Simulation summary

Calculations on the C_Al–V_Al center in alpha-Al2O3 (space group No. 167) (Q = +2, S = 2, ~C1) with DFT-HSE06 (remark: the ground state is unsure) yield a N↑ − N↓ summed over all Al atoms of -0.07 electrons, a N↑ − N↓ summed over all C atoms of 0.00 electrons and a N↑ − N↓ summed over all O atoms of 4.07 electrons.
With DD-PBE0 on HSE06 geometries, we obtain for a vacancy of Al next to a vacancy of N in wurtzite AlN (space group P63mc) (charge +3, spin 3/2, about Cs symmetry) (remark: a state with opposed spins is lower; the ground state is unsure) a N↑ − N↓ summed over all Al atoms of 0.04 electrons and a N↑ − N↓ summed over all N atoms of 2.96 electrons.